Relaxed structures from a DFT study of a Ga vacancy near the interface of SiO2 on the polar faces of GaN

They can include metastable forms and reference structures, such as a clean host or a free molecule. Learned potentials proposed many of the starting structures, and made any amorphous part.

A periodic cell (Ga157H12N150O146Si66, charge +1), relaxed in HSE06:
531
Lattice="11.0371 11.4701 0 -11.9201 11.4701 0 0.483 -0.349 25.1699" pbc="T T T"
N -9.171 8.858 0.444
N 2.299 8.859 0.437
N -3.02 7.214 0.512
N -3.46 18.682 0.506
N -6.885 11.124 0.614
N 4.589 11.127 0.602
N -2.099 4.194 0.707
N 3.218 5.74 0.712
N 0.118 6.49 0.721
N -6.067 8.021 0.696
N 5.408 8.02 0.689
N -2.535 15.66 0.7
N -5.675 16.353 0.738
N 2.784 17.212 0.72
N -0.317 17.957 0.717
N -0.771 9.573 0.831
N 5.806 16.361 0.75
N -1.204 21.045 0.819
N -1.166 1.202 0.91
N 1.007 3.478 0.854
N -3.76 10.361 0.856
N 7.719 10.362 0.858
N -10.03 11.94 0.853
N 1.446 11.94 0.854
N -1.609 12.669 0.911
N -4.724 13.404 0.905
N 6.754 13.41 0.904
N 0.568 14.948 0.856
N -7.812 14.199 0.97
N 3.667 14.201 0.971
Ga -7.403 9.358 1.222
Ga 4.064 9.363 1.199
Ga -3.91 16.903 1.243
Ga -1.656 19.217 1.234
Ga -3.467 5.444 1.264
Ga 1.878 7.072 1.261
Ga -1.226 7.745 1.254
Ga -4.28 8.555 1.327
Ga 7.197 8.554 1.299
Ga -10.444 10.098 1.314
Ga 1.025 10.099 1.316
Ga 1.443 18.542 1.263
Ga -2.503 2.444 1.438
Ga 2.761 4.003 1.433
Ga -0.358 4.75 1.363
Ga 4.993 6.2 1.351
Ga -5.163 11.591 1.39
Ga 6.309 11.599 1.371
Ga -8.201 12.361 1.355
Ga 3.273 12.364 1.352
Ga -2.944 13.91 1.437
Ga 2.321 15.476 1.437
Ga -0.797 16.219 1.361
Ga 4.556 17.683 1.373
Ga 0.564 1.713 1.498
Ga -2.026 10.899 1.494
Ga 9.464 10.901 1.479
Ga 0.119 13.183 1.499
Ga -6.044 14.661 1.523
Ga 5.435 14.669 1.527
N 1.897 7.055 3.249
N -1.23 7.783 3.245
N -7.388 9.325 3.223
N 4.08 9.333 3.201
N -3.869 16.964 3.237
N 1.456 18.526 3.249
N -1.663 19.258 3.225
N -0.336 4.731 3.322
N -3.422 5.503 3.256
N -6.495 6.264 3.314
N 4.981 6.252 3.293
N -4.291 8.542 3.28
N 7.184 8.538 3.279
N -10.457 10.077 3.281
N 1.017 10.079 3.28
N -5.171 11.598 3.349
N 6.301 11.599 3.337
N -8.244 12.368 3.336
N 3.232 12.369 3.335
N -0.779 16.205 3.322
N 0.58 1.684 3.42
N 2.763 3.985 3.368
N -2.064 10.854 3.418
N 9.421 10.851 3.406
N 0.137 13.157 3.421
N -2.972 13.916 3.39
N 8.506 13.913 3.393
N -6.056 14.668 3.439
N 5.422 14.669 3.442
N 2.321 15.457 3.371
Ga 5.396 8.053 3.847
Ga 3.21 5.776 3.94
Ga 0.116 6.531 3.9
Ga -2.974 7.268 3.934
Ga -6.066 8.057 3.921
Ga -9.129 8.823 3.928
Ga 2.341 8.825 3.923
Ga -0.741 9.547 3.943
Ga 7.633 10.319 3.909
Ga 2.773 17.249 3.946
Ga -0.32 18.002 3.895
Ga -3.409 18.73 3.866
Ga -1.175 21.019 3.935
Ga -1.192 1.177 4.018
Ga 0.995 3.482 3.992
Ga -2.108 4.249 3.961
Ga -5.165 5.007 3.977
Ga -3.846 10.321 3.968
Ga -6.937 11.086 3.959
Ga 4.536 11.089 3.95
Ga -10.01 11.855 3.962
Ga 1.464 11.856 3.962
Ga -1.635 12.647 4.02
Ga -4.733 13.376 4.006
Ga 6.744 13.379 4.005
Ga -7.841 14.156 3.998
Ga 3.637 14.16 4
Ga 0.554 14.953 3.994
Ga -2.549 15.716 3.955
Ga -5.609 16.472 3.967
N 5.184 7.987 5.798
N 7.689 10.543 5.849
N -3.245 18.584 5.807
N 0.993 3.468 5.925
N -2.11 4.248 5.913
N -5.176 5.009 5.925
N 3.22 5.763 5.892
N 0.125 6.526 5.875
N -2.975 7.28 5.898
N -6.054 8.054 5.894
N -9.127 8.832 5.892
N 2.338 8.835 5.89
N -0.736 9.559 5.897
N -3.846 10.325 5.924
N -6.935 11.093 5.923
N 4.537 11.099 5.924
N -10.026 11.856 5.918
N 1.448 11.856 5.918
N -4.749 13.388 5.943
N 6.727 13.397 5.945
N 0.551 14.939 5.927
N -2.553 15.716 5.912
N -5.621 16.471 5.924
N 2.787 17.237 5.893
N -0.308 17.996 5.874
N -1.164 21.034 5.898
N -1.189 1.172 5.969
N -1.636 12.636 5.968
N -7.847 14.167 5.95
N 3.631 14.17 5.952
Ga -0.335 4.737 6.527
Ga 1.899 7.042 6.502
Ga -1.212 7.794 6.533
Ga -2.069 10.82 6.541
Ga -2.984 13.916 6.534
Ga 8.496 13.929 6.536
Ga -0.774 16.206 6.528
Ga 1.475 18.513 6.503
Ga 0.602 1.681 6.564
Ga 2.743 3.99 6.554
Ga -3.427 5.514 6.589
Ga 4.974 6.226 6.594
Ga -6.495 6.278 6.569
Ga -4.292 8.549 6.566
Ga -7.363 9.314 6.57
Ga 4.075 9.355 6.596
Ga -10.448 10.088 6.575
Ga 1 10.09 6.573
Ga 9.466 10.831 6.569
Ga -5.166 11.598 6.564
Ga 6.269 11.634 6.592
Ga -8.268 12.365 6.553
Ga 3.195 12.378 6.556
Ga 0.148 13.149 6.562
Ga -6.068 14.676 6.553
Ga 5.408 14.702 6.554
Ga 2.304 15.472 6.554
Ga -3.891 16.94 6.616
Ga -1.603 19.285 6.558
N 1.927 7.047 8.431
N 1.486 18.517 8.431
N 0.609 1.67 8.52
N 2.716 4.009 8.493
N -0.339 4.715 8.47
N 4.986 6.268 8.542
N -1.218 7.799 8.487
N -4.283 8.557 8.53
N -7.353 9.316 8.545
N 1.011 10.095 8.549
N -2.047 10.81 8.489
N 9.441 10.813 8.504
N -5.158 11.609 8.519
N 6.313 11.616 8.533
N -8.279 12.372 8.504
N 3.2 12.371 8.508
N 0.163 13.14 8.518
N -3.002 13.923 8.46
N 8.477 13.923 8.463
N -6.078 14.703 8.5
N 5.398 14.703 8.5
N 2.272 15.482 8.494
N -0.784 16.188 8.471
N 4.545 17.744 8.531
N -1.655 19.272 8.496
N -3.449 5.51 8.552
N 4.121 9.32 8.553
N -3.894 16.976 8.562
N 0.571 21.562 8.552
N 7.198 8.568 8.848
Ga 0.153 6.521 8.997
Ga -1.653 12.64 9.008
Ga 9.834 12.657 9.018
Ga -0.274 17.985 9.005
Ga -2.108 4.225 9.125
Ga 2.318 8.797 9.147
Ga -6.934 11.132 9.121
Ga 4.537 11.138 9.146
Ga -4.759 13.416 9.127
Ga 6.718 13.435 9.135
Ga -7.873 14.196 9.061
Ga 3.604 14.202 9.061
Ga -2.544 15.68 9.131
Ga 1.894 20.267 9.141
Ga 0.973 3.462 9.185
Ga 3.199 5.767 9.18
Ga -2.97 7.285 9.194
Ga -6.018 8.027 9.202
Ga 5.396 8.011 9.243
Ga -0.737 9.544 9.205
Ga -3.807 10.34 9.161
Ga 7.688 10.41 9.196
Ga -10.011 11.867 9.228
Ga 1.46 11.868 9.229
Ga 0.532 14.929 9.184
Ga 5.82 16.46 9.239
Ga 2.774 17.243 9.175
Ga -3.365 18.713 9.229
Ga -1.167 21.014 9.229
Ga -5.662 16.448 9.259
N 0.219 6.522 10.861
N -1.69 12.654 10.882
N 9.793 12.655 10.891
N -7.935 14.23 10.942
N 3.543 14.232 10.943
N -0.224 17.991 10.867
N -2.124 4.207 11.061
N 3.223 5.767 11.1
N 2.368 8.804 11.09
N -3.739 10.37 11.106
N 7.743 10.386 11.137
N -6.947 11.152 11.102
N 4.529 11.154 11.119
N -4.798 13.428 11.073
N 6.68 13.432 11.079
N -2.567 15.677 11.065
N 2.783 17.237 11.097
N 1.931 20.273 11.087
N 0.894 3.432 11.204
N -2.972 7.272 11.169
N -5.996 8.053 11.219
N -0.692 9.487 11.243
N 0.45 14.9 11.203
N 5.772 16.429 11.249
N -3.406 18.735 11.199
N 5.464 8.054 11.252
N -9.992 11.878 11.282
N 1.485 11.879 11.281
N -5.708 16.426 11.261
N -1.13 20.956 11.258
Ga -7.35 9.342 11.467
Ga 4.112 9.351 11.503
Ga -0.379 4.846 11.601
Ga -0.819 16.312 11.604
Ga 0.436 1.578 11.7
Ga -1.135 7.596 11.665
Ga -1.944 10.91 11.669
Ga 9.547 10.916 11.695
Ga -5.122 11.63 11.691
Ga 6.349 11.645 11.716
Ga -8.173 12.519 11.732
Ga 3.299 12.527 11.741
Ga -0.013 13.043 11.698
Ga -3 13.882 11.656
Ga 8.48 13.89 11.66
Ga -6.205 14.584 11.727
Ga 5.272 14.597 11.723
Ga -1.564 19.063 11.694
Ga 2.712 3.997 11.786
Ga -3.461 5.452 11.766
Ga 1.886 7.001 11.78
Ga 2.27 15.471 11.784
Ga -3.904 16.91 11.784
Ga 1.453 18.472 11.779
Ga -4.21 8.623 11.878
Ga 7.266 8.624 11.892
Ga 1.087 10.038 11.921
Ga 0.66 21.506 11.924
Ga 4.902 6.26 11.977
Ga 4.469 17.741 11.957
O -0.857 6.047 13.048
O -1.297 17.515 13.056
O -0.955 11.811 13.167
O 10.522 11.812 13.181
O -7.046 13.526 13.202
O 4.435 13.523 13.201
H 2.725 3.934 13.314
H 1.668 6.94 13.293
H 2.278 15.398 13.312
H 1.222 18.413 13.29
O -5.271 11.321 13.431
O 6.194 11.307 13.448
O -2.967 13.47 13.417
O 8.498 13.459 13.418
O -3.292 5.302 13.552
O -3.731 16.764 13.567
O 7.397 8.949 13.679
O -4.081 8.954 13.666
O -9.999 9.769 13.665
O 1.491 9.773 13.659
O 4.786 6.372 13.795
O 4.341 17.856 13.779
Si -1.876 5.579 14.242
Si -2.089 12.405 14.24
Si 9.382 12.406 14.249
Si -2.314 17.045 14.252
Si -4.403 10.371 14.389
Si 7.072 10.365 14.405
O -2.973 11.127 14.719
O 8.501 11.125 14.727
Si -6.971 13.895 14.81
Si 4.511 13.892 14.809
O 3.149 8.065 14.916
O -5.867 15.099 14.882
O 5.613 15.098 14.88
O 2.7 19.532 14.922
O -1.331 4.251 14.956
Si -9.095 9.487 14.954
Si 2.384 9.487 14.953
O -7.924 10.62 14.968
O 3.554 10.62 14.975
O -1.765 15.721 14.964
Si 3.919 6.661 15.128
Si 3.481 18.133 15.118
O 2.805 5.477 15.315
O -1.863 6.821 15.276
O -8.42 14.383 15.324
O 3.061 14.378 15.324
O 2.372 16.942 15.306
O -2.305 18.292 15.28
O -0.902 1.685 15.461
O -1.333 13.15 15.455
O 0.975 3.495 15.689
O 6.111 10.249 15.715
O -5.365 10.255 15.699
O -6.508 12.664 15.732
O 4.976 12.662 15.733
O 0.54 14.962 15.689
Si -0.591 3.206 15.936
Si 2.484 4.018 15.932
Si -1.025 14.669 15.937
Si 2.048 15.487 15.929
O -4.108 5.826 16.03
Si -6.737 11.075 15.977
Si 4.74 11.075 15.985
O -4.555 17.302 16.034
Si -5.146 15.775 16.171
Si 6.333 15.773 16.17
O 1.521 9.562 16.3
O 1.083 21.041 16.304
Si -2.963 6.93 16.442
Si -3.407 18.402 16.445
O -6.698 6.765 16.53
O 4.775 6.765 16.54
O -3.294 8.505 16.668
O 8.185 8.508 16.67
O -4.017 14.761 16.707
O 7.458 14.756 16.708
O -0.986 9.852 16.856
O -1.426 21.323 16.856
O -6.298 15.901 17.306
O 5.181 15.902 17.304
O -1.137 3.346 17.47
O 2.623 4.112 17.514
Si -2.461 9.634 17.495
Si 0.484 9.579 17.51
Si 9.02 9.636 17.497
O -7.228 10.798 17.489
O 4.245 10.804 17.496
O -1.574 14.806 17.47
O 2.185 15.585 17.51
Si 0.045 21.051 17.511
O -3.371 10.957 17.685
O 8.112 10.96 17.688
Si 5.267 5.921 17.858
O -2.367 6.449 17.865
Si 4.827 17.394 17.851
O -2.81 17.921 17.866
Si -2.663 3.194 18.05
Si -3.102 14.661 18.048
O 0.529 8.155 18.302
O 0.087 19.625 18.298
O -10.586 10.783 18.534
O 0.895 10.784 18.529
O -4.878 6.418 18.681
O 6.6 6.414 18.687
O -3.35 13.277 18.82
O 8.131 13.279 18.824
Si 2.746 4.855 18.922
O 4.063 5.805 18.921
Si 2.307 16.328 18.918
O 3.621 17.282 18.914
O -2.099 9.19 19.015
O 9.383 9.192 19.017
Si -7.036 11.278 19.023
Si 4.444 11.28 19.03
Si -3.908 11.775 18.993
Si 7.572 11.777 18.995
O -3.127 4.35 19.095
Si -3.348 5.957 19.06
O -3.563 15.818 19.095
Si -3.788 17.424 19.061
O 1.459 5.79 19.21
O -5.496 11.73 19.156
O 5.986 11.726 19.158
O 1.017 17.26 19.207
O -7.925 12.612 19.28
O 3.56 12.614 19.294
Si 0.989 7.289 19.594
Si 0.55 18.759 19.59
O 2.466 15.113 19.949
O 2.904 3.639 19.952
O -7.449 10.033 20.002
O 4.03 10.031 20.006
Si -10.725 11.318 20.062
Si 0.752 11.321 20.056
O 2.264 8.034 20.245
O 1.825 19.504 20.239
O 1.65 1.385 20.28
O -3.322 11.076 20.338
O 8.159 11.078 20.341
O 1.206 12.859 20.274
Si -8.792 13.554 20.282
Si 2.684 13.558 20.286
Si -2.044 10.097 20.361
Si 9.436 10.099 20.363
O -2.881 6.613 20.45
O -0.779 11.089 20.493
O 10.701 11.088 20.5
O -3.321 18.082 20.451
O -0.252 7.129 20.646
O -0.691 18.603 20.644
Si -8.605 9.362 20.933
Si 2.87 9.364 20.935
O -9.791 10.451 21.047
O 1.686 10.457 21.044
Si -1.714 7.358 21.29
Si -2.154 18.83 21.286
O -2.005 8.942 21.475
O -2.449 20.412 21.476
O -7.962 13.652 21.662
O 3.502 13.659 21.674
O -6.566 11.512 22.347
O 4.916 11.524 22.337
O -8.23 8.921 22.459
O 3.241 8.929 22.464
O -1.828 6.755 22.816
Si -7.09 12.948 22.803
Si 4.384 12.955 22.806
O -2.267 18.227 22.813
O -5.749 8.963 23.424
O 5.728 8.964 23.417
O 4.932 4.494 23.497
O 1.128 7.648 23.52
O 4.496 15.972 23.497
O -0.857 16.073 23.546
O 0.698 19.116 23.524
O -1.693 2.237 23.625
O -3.111 4.42 23.646
O -0.418 4.6 23.551
O 2.333 5.046 23.559
O -5.884 13.718 23.571
O -2.131 13.707 23.618
O 5.587 13.723 23.58
O -3.55 15.893 23.647
O 1.9 16.51 23.566
O 1.124 1.179 23.744
O -4.504 6.569 23.663
O 6.974 6.569 23.654
O 0.681 12.658 23.749
O 4.275 6.92 23.81
O -3.162 8.639 23.841
O 8.315 8.637 23.846
Si 2.292 8.702 23.777
Ga -5.872 10.703 23.786
O -1.569 10.653 23.846
Ga 5.601 10.706 23.773
O 9.909 10.655 23.848
O -4.13 11.226 23.827
O 7.346 11.225 23.83
O 3.831 18.395 23.819
Si 1.868 20.167 23.779
Ga 0.77 5.899 23.926
Si -2.95 7.054 23.94
O -9.81 10.198 23.881
O 1.65 10.201 23.88
Ga 0.338 17.366 23.922
Si -3.392 18.52 23.932
O -8.219 12.511 23.953
O 3.26 12.5 23.955
Si -2.121 15.243 24.044
Ga -5.314 15.474 23.953
Ga 6.165 15.482 23.963
Ga -0.621 0.898 24.1
Si -1.684 3.775 24.051
Si 3.78 5.389 24.083
Si -5.74 7.563 24.096
Si 5.737 7.562 24.085
Ga -1.065 12.364 24.102
Si 3.345 16.862 24.092
Si -3.034 10.169 24.257
Si 8.444 10.169 24.255
Si -9.599 11.747 24.262
Si 1.874 11.749 24.264
H 1.499 3.073 25.002
H -0.345 9.347 24.987
H 7.209 13.033 25.049
H 1.061 14.542 25.005
H -0.771 20.822 24.975
H -4.27 13.017 25.051
H -7.25 13.864 25.125
H 4.234 13.869 25.127
